{"formula": "Li4Bi4SeS3", "sg": "Cm", "xc": "DFT (PBEsol)", "theoretical VBM–CBM gap [eV]": 0.00}
{"formula": "LaHf2Ir2", "sg": "I4/mmm", "case": "(100) surface plane, d_slab = 4.5 Å", "xc": "vdW-DF", "remark": "doubtful: it includes the strain energy of another functional's geometry", "specific surface energy [J/m^2]": 1.68}
{"formula": "FePtCu", "sg": "Imm2", "case": "neutral antisite Fe on the Cu sublattice, cell size N_atoms = 27", "xc": "DFT (PBEsol)", "mean density of states in a window of roughly ±0.4 eV centred on E_F [states/eV per atom]": 0.671, "spin polarization ratio near the Fermi energy [%]": -43.11, "total magnetization of the cell [μB]": 31, "maximum spin magnetic moment on a single atom [μB]": 2.912}
{"formula": "CoCu6", "sg": "R-3m", "xc": "DFT (PBEsol)", "mean density of states in a window of roughly ±0.4 eV centred on E_F [states/eV per atom]": 0.509, "spin polarization ratio near the Fermi energy [%]": -35.88, "maximum spin magnetic moment on a single atom [μB]": 1.542}
{"formula": "SrMgNiGa", "sg": "R3m", "xc": "HSE12s", "mean density of states in a window of roughly ±0.2 eV centred on E_F [states/eV per atom]": 0.477, "mean Fermi velocity ⟨v_F⟩ [10⁵ m/s]": 6.487}
{"formula": "ZrRu3C", "sg": "Pm-3m", "xc": "hybrid DFT (HSE06)", "mean density of states in a window of roughly ±0.4 eV centred on E_F [states/eV per atom]": 0.217}
{"formula": "MnP-type PtSi", "xc": "rMS-RPBEl", "mean density of states in a window of roughly ±0.4 eV centred on E_F [states/eV per atom]": 0.241}
{"formula": "In4AlP2Sb3", "sg": "C2", "xc": "PET-MAD-S 1.6 (machine-learned potential)", "elastic-constant Debye temperature T_D [K]": 241.4}
{"formula": "La2Pd3Zn6", "sg": "P-62m", "case": "(10-10) surface, 6.6 Å film", "xc": "HISS", "theoretical VBM–CBM gap [eV]": 0.00}
{"formula": "delafossite AgAlO2", "sg": "R-3m", "xc": "r2SCAN+rVV10", "optical transition energy (median) [eV]": 5.335}
{"formula": "CsClF", "sg": "I4/mmm", "xc": "DFT (PBEsol)", "K_0 [GPa]": 20}
{"formula": "YFe4Si2", "sg": "P42/mnm", "case": "(100) surface plane, d_slab = 7.0 Å", "xc": "DFT (r2SCAN)", "remark": "doubtful", "work function [eV]": 4.58}